Computed values

compound & system & theory & remark & q(EF = E_VBM), a-HfO2 [e] & most stable charge state when EF lies at the CBM of a-HfO2 [e] \\
\hline
oxygen-vacancy–nitrogen complex near the interface of an amorphous HfO2 film on amorphous SiO2 & within non-crystalline SiO2, 1.5 Å from interface no. 1 & DFT-r2SCAN & one site in one model; shallow levels aren't counted & 1 & -1 \\